## CuPt-ordered InGaP2 (R3m), (11-20) surface, 6.1 Å film
GGA-PBEsol results
CBM depth below vacuum: 4.8 eV

## Zn5SeTe4 (R3m), (11-20) surface plane, slab thickness = 6.4 Å
r²SCAN results
CBM depth below vacuum: 3.6 eV